| Crystal | Symmetry | Case | experiment | Method | Result |
|---|---|---|---|---|---|
| Ag₂CdGeSe₄ | I4̄, tetragonal | - | - | r²SCAN | ρ 5.62 g/cm3; ΔE vs. competing phases -1 meV atom⁻¹; E_coh per atom 2.98 eV per atom |
| Ag₂CuCoO₄ | P2/m, monoclinic | spin polarisation off | - | r²SCAN | ρ 7.35 g/cm3; E_coh per atom 3.93 eV per atom; density of states at the Fermi energy 0.598 per eV per atom |
| Sr₃Mo₂O₇ | C2/c, monoclinic | - | - | r²SCAN+U | ρ 5.68 g/cm3; ΔE vs. competing phases -3 meV atom⁻¹ |
| Mn₅V₄O₁₂ | C2/c, monoclinic | - | - | r²SCAN+U | ρ 4.70 g/cm3 |
| CuSb₃ | R3̄m, rhombohedral | - | - | r²SCAN+rVV10 | ρ 7.50 g/cm3; ΔE vs. competing phases 123 meV atom⁻¹; E_coh per atom 3.01 eV per atom; density of states at the Fermi energy 0.46 per eV per atom |
| zinc metavanadate | Pbcn, orthorhombic | - | ZnV2O6 (C2): density = 4350 kg/m³ | r²SCAN | ρ 4.84 g/cm3; ΔE vs. competing phases 11 meV atom⁻¹; E_coh per atom 5.42 eV per atom |
| Ca₆MgAg₂ | Immm, orthorhombic | - | - | r²SCAN | ρ 2.69 g/cm3; ΔE vs. competing phases 10 meV atom⁻¹; E_coh per atom 2.39 eV per atom; density of states at the Fermi energy 0.89 per eV per atom |
| B2 TiPt | Pm3̄m, cubic | - | - | r²SCAN | ρ 12.77 g/cm3; E_coh per atom 6.02 eV per atom; density of states at the Fermi energy 1.241 per eV per atom |
| AsS₂ | P2₁, monoclinic | - | - | r²SCAN+rVV10 | ρ 3.39 g/cm3; ΔE vs. competing phases 18 meV atom⁻¹; E_coh per atom 3.20 eV per atom |
| CaGeTe₂ | R3̄m, rhombohedral | - | - | r²SCAN | ρ 5.10 g/cm3; ΔE vs. competing phases 108 meV atom⁻¹; E_coh per atom 3.51 eV per atom |
| Ag4HgGe2S7 | Cc | - | density = 5.321 g/cm³ (monoclinic, X-ray density) | r²SCAN | ρ 5.24 g/cm3; ΔE vs. competing phases 0 meV atom⁻¹; E_coh per atom 3.17 eV per atom |
| CaBi₂Se₄ | R3̄m, rhombohedral | - | - | r²SCAN+rVV10 | ρ 6.49 g/cm3; ΔE vs. competing phases 19 meV atom⁻¹; E_coh per atom 3.55 eV per atom |
| Ca4ZnO5 | I4 | - | - | r²SCAN | ρ 3.90 g/cm3; ΔE vs. competing phases 61 meV atom⁻¹; E_coh per atom 5.24 eV per atom |
| YSc₂Rh | Pnma, orthorhombic | - | - | PBEsol | ρ 5.23 g/cm3; ΔE vs. competing phases 17 meV atom⁻¹; density of states at the Fermi energy 1.29 per eV per atom |
| CdGa4Sb4Se | R3m | - | - | rev-vdW-DF2 | ρ 5.40 g/cm3; ΔE vs. competing phases 5 meV atom⁻¹ |
| ZnPbBiSb | R3m, rhombohedral | - | - | r²SCAN+rVV10 | ρ 7.42 g/cm3; ΔE vs. competing phases 129 meV atom⁻¹; E_coh per atom 2.43 eV per atom; density of states at the Fermi energy 0.19 per eV per atom |